First-principles data

[GGA-PBEsol] TeSe5 (C2): calculated energy gap = 0.26 eV
[SevenNet-l3i5 (machine-learned potential)] HfNb3CN3 (P3m1) (remark: without LO-TO splitting): highest optical phonon frequency at Γ = 758 cm⁻¹
[GGA-PBEsol] ordered NbW₀.₅Mo₀.₅ (Pmmm, No. 47): density of states within about 0.2 eV of the Fermi energy = 0.618 states/eV per atom, ⟨vF⟩ = 7.308 10⁵ m/s, polycrystalline shear modulus in the Voigt-Reuss-Hill approximation = 86.55 GPa, polycrystalline Young's modulus (Hill) = 232.1 GPa, Hill-averaged Poisson ratio = 0.341, isotropic aggregate VP = 5.504 km/s
[BLYP] barium cobalt silver carbide Ba₂CoAgC (P4/mmm, No. 123): cell volume per atom = 26.9 Å³ per atom
[OFR2] MnNi₃Ga₂ intermetallic (P3̄m1, No. 164): total magnetic moment per atom = 0.67 Bohr magnetons per atom
[r²SCAN] ordered Sn₀.₅Ge₁.₅C (P3m1, No. 156), biaxially strained by -0.8% in the (0001) plane: cell volume per atom = 16.8 Å³ per atom
[LDA+SOC] ordered NaMg₀.₅Zn₀.₅As (P4̄m2, No. 115): calculated energy gap = 0.31 eV
[DFT-LDA] ordered Cd₀.₄Hg₀.₄Zn₀.₂Se (R3m, No. 160), under biaxial strain of +2.4% in the (101̄0) plane, other dimensions fixed: E(ε) − E(0) = 12.57 meV/atom, mean biaxial stress (tension positive) = 2.967 GPa